Computed values

At the GAM level, a neutral Ag-on-Zn antisite (AgZn) (site 1 of 2) in Ag12Zn3Ga [P4/mmm] (32-atom cell, from the pure elements) (remark: doubtful: it includes the strain energy of another functional's geometry) shows a defect formation energy of 0.2 eV.
According to LDA, the neutral S vacancy (VS) (next to 3 Zn) in a sheet of zinc indium sulfide (28-atom cell, from the pure elements) (remark: doubtful) has a defect formation energy of 2.2 eV.
At the HSE06 level, a neutral Pt-on-Fe antisite (PtFe) in HfFe4Pt [F-43m] (24-atom cell, from the pure elements) (remark: doubtful: it includes the strain energy of another functional's geometry) shows a defect formation energy of -1.1 eV.
According to r2SCAN+SOC, the neutral La vacancy (VLa) (next to 2 Pt, 1 Rh and 3 Te) in La4RhPtTe2 [P2/m] (32-atom cell, from the pure elements) (remark: doubtful: it includes the strain energy of another functional's geometry) has a defect formation energy of 3.8 eV.